DFT results

- (010)-oriented Sr2AuCu surface (P2_1/m), 8.9 Å thick: r2SCAN average nearest-neighbor distance 2.876 Å, slab thickness between the outermost nuclei 6.856 Å, smallest interatomic separation 2.555 Å
- (010)-oriented NiCu2Sn4 surface (C2/m), 4.1 Å thick: r2SCAN average nearest-neighbor distance 2.538 Å, slab thickness between the outermost nuclei 3.071 Å, smallest interatomic separation 2.501 Å
- MgRu2Sn2 (P4/mbm), (100) surface, 7.4 Å film: r2SCAN average nearest-neighbor distance 2.693 Å, slab thickness between the outermost nuclei 6.195 Å, smallest interatomic separation 2.643 Å
- (100)-oriented Rh2AgGa2 surface (P4/mbm), 3.5 Å thick: r2SCAN average nearest-neighbor distance 2.502 Å, slab thickness between the outermost nuclei 2.779 Å, smallest interatomic separation 2.461 Å
- (110)-oriented TiTaMoCo surface (F-43m), 4.3 Å thick: r2SCAN average nearest-neighbor distance 2.469 Å, slab thickness between the outermost nuclei 2.192 Å, smallest interatomic separation 2.437 Å
- U2Co3Si (P63/mmc), (10-10) surface, 4.4 Å film: PBEsol (remark: doubtful) average nearest-neighbor distance 2.475 Å, slab thickness between the outermost nuclei 2.929 Å, smallest interatomic separation 2.337 Å
- Mn2Fe3Al3 (Immm), (010) surface, 9.9 Å film: PBEsol (remark: doubtful) average nearest-neighbor distance 2.358 Å, slab thickness between the outermost nuclei 8.210 Å, smallest interatomic separation 2.255 Å
- (11-20)-oriented Be2Zr surface (P6/mmm), 9.5 Å thick: r2SCAN average nearest-neighbor distance 2.329 Å, slab thickness between the outermost nuclei 7.431 Å, smallest interatomic separation 2.148 Å
- (100)-oriented Pd3Au surface (I4/mmm), 5.9 Å thick: r2SCAN average nearest-neighbor distance 2.777 Å, slab thickness between the outermost nuclei 4.023 Å, smallest interatomic separation 2.765 Å
- Ta8Nb (I4/mmm), (110) surface, 20.9 Å film: r2SCAN average nearest-neighbor distance 2.820 Å, slab thickness between the outermost nuclei 18.51 Å, smallest interatomic separation 2.756 Å
- (110)-oriented Nb2Co2GaSb surface (I-42d), 6.1 Å thick: r2SCAN average nearest-neighbor distance 2.434 Å, slab thickness between the outermost nuclei 4.590 Å, smallest interatomic separation 2.389 Å
- purple plague (AuAl2) (Fm-3m), (311) surface, 9.1 Å film: r2SCAN average nearest-neighbor distance 2.566 Å, slab thickness between the outermost nuclei 7.944 Å, smallest interatomic separation 2.536 Å
- (100)-oriented RuPtNi2 surface (I-4m2), 3.6 Å thick: r2SCAN average nearest-neighbor distance 2.469 Å, slab thickness between the outermost nuclei 2.077 Å, smallest interatomic separation 2.445 Å
- (100)-oriented Ti2Co3Al surface (Cmmm), 4.1 Å thick: r2SCAN (remark: doubtful) average nearest-neighbor distance 2.431 Å, slab thickness between the outermost nuclei 2.135 Å, smallest interatomic separation 2.422 Å
- (10-10)-oriented CeAgPb surface (P6_3mc), 4.2 Å thick: PBEsol average nearest-neighbor distance 2.952 Å, slab thickness between the outermost nuclei 2.837 Å, smallest interatomic separation 2.825 Å
- (001)-oriented CoGeO3 surface (C2/c), 4.9 Å thick: HSE06 average nearest-neighbor distance 1.769 Å, slab thickness between the outermost nuclei 5.084 Å, smallest interatomic separation 1.712 Å
- (311)-oriented Ni3Si surface (Pm-3m), 7.3 Å thick: r2SCAN average nearest-neighbor distance 2.322 Å, slab thickness between the outermost nuclei 6.138 Å, smallest interatomic separation 2.263 Å
- RhPCl2 (P3m1), sheet, 2 layers: HSE06+D3 average nearest-neighbor distance 2.199 Å, vertical distance between the top and bottom atoms 12.35 Å, mean spacing of neighbouring layers 7.765 Å
- (101)-oriented Ta3B2 surface (P4/mbm), 8.7 Å thick: r2SCAN average nearest-neighbor distance 2.185 Å, slab thickness between the outermost nuclei 7.904 Å, smallest interatomic separation 1.821 Å
- (100)-oriented Cs2PdI2Cl4 surface (I4/mmm), 8.0 Å thick: HSE06 average nearest-neighbor distance 2.670 Å, slab thickness between the outermost nuclei 6.751 Å, smallest interatomic separation 2.301 Å
- (001)-oriented Y2Al surface (Pnma), 4.7 Å thick: PBEsol average nearest-neighbor distance 2.980 Å, slab thickness between the outermost nuclei 3.457 Å, smallest interatomic separation 2.884 Å
- YIrSn (Pnma), (001) surface, 11.9 Å film: r2SCAN average nearest-neighbor distance 2.735 Å, slab thickness between the outermost nuclei 10.54 Å, smallest interatomic separation 2.673 Å
- (010)-oriented FeCr2Se4 surface (C2/m), 7.2 Å thick: r2SCAN average nearest-neighbor distance 2.442 Å, slab thickness between the outermost nuclei 5.985 Å, smallest interatomic separation 2.398 Å
- La6NSe3S2 (C2/m), (010) surface, 12.3 Å film: r2SCAN average nearest-neighbor distance 2.776 Å, slab thickness between the outermost nuclei 10.53 Å, smallest interatomic separation 2.409 Å
- Ta4N5, (100) film, about 14 Å thick, with O for the outermost N: PBEsol average nearest-neighbor distance 2.060 Å, vertical distance between the top and bottom atoms 12.92 Å, substituent–host NN distance in the slab 2.143 Å
- (11-20)-oriented NbMoN surface (P3m1), 7.7 Å thick: r2SCAN average nearest-neighbor distance 2.054 Å, slab thickness between the outermost nuclei 6.263 Å, smallest interatomic separation 2.002 Å
- La5CS4, (110)-oriented film, around 13 Å thick, {210} surface in the parent cubic setting, substitutional Y on the outermost La sites: PBEsol average nearest-neighbor distance 2.690 Å, vertical distance between the top and bottom atoms 11.45 Å, substituent–host NN distance in the slab 2.275 Å
- (001)-oriented Ba2Ag2S2Se surface (C2/m), 11.9 Å thick: HSE06 average nearest-neighbor distance 2.729 Å, slab thickness between the outermost nuclei 9.517 Å, smallest interatomic separation 2.529 Å
- (001)-oriented ScCu2Si surface (Cmcm), 9.5 Å thick: r2SCAN average nearest-neighbor distance 2.435 Å, slab thickness between the outermost nuclei 8.637 Å, smallest interatomic separation 2.269 Å
- (010)-oriented Y4N2S2Se surface (C2/m), 3.8 Å thick: HSE06 average nearest-neighbor distance 2.296 Å, slab thickness between the outermost nuclei 4.329 Å, smallest interatomic separation 2.109 Å
- Cr2Pt6B, (111)-oriented film, approximately 14 Å thick, indexed in the ordered unit cell, with V on the outermost Cr sites: PBEsol average nearest-neighbor distance 2.224 Å, vertical distance between the top and bottom atoms 11.63 Å, substituent–host NN distance in the slab 2.699 Å
- (100)-oriented YCo2Si2 surface (I4/mmm), 7.7 Å thick: r2SCAN average nearest-neighbor distance 2.360 Å, slab thickness between the outermost nuclei 6.037 Å, smallest interatomic separation 2.195 Å